Computed values

Calculations on an O atom (bonded to 1 In and 3 Ga; 2.96 Å from the defect) at interstitial H (charge -1; as H on metal; nearest metals Ga at 1.5 Å, Zn at 2.5 Å, In at 2.6 Å, Zn at 2.9 Å and In at 3.3 Å) in InGaZnO4 (amorphous, quench rate = 270 K/ps) with r2SCAN meta-GGA (remark: not checked against measurements; a learned potential made the glass; usually not the lowest form at this charge; without the cell's charged background, about 0.2 eV higher per unit of positive charge; with the core hole its sign may differ) yield an O 1s binding energy shift in the initial-state approximation, relative to the O mean in the pristine film of 0.20 eV and a defect-induced initial-state shift in the O 1s binding energy of the same atom of -0.25 eV.
With ωB97M-V//r2SCAN+rVV10, we obtain for dicobalt hexacarbonyl tert-butylacetylene adsorbed on α-cristobalite SiO2(101) with 2.4 OSiMe3 and 2.4 OH per nm² (coverage 0.61 per nm², intact) (remark: not checked against measurements; one of several forms of this termination) an adsorption energy, negative when adsorption is favourable of -0.75 eV.